Computed values

[r2SCAN] (100) MgAu₂SnS₄ surface in P4̄2m (remark: perhaps lowered by a distortion): surface energy = 0.2 J m⁻²
[r2SCAN] (210) HfNi₅ surface in F4̄3m: surface energy = 2.6 J m⁻²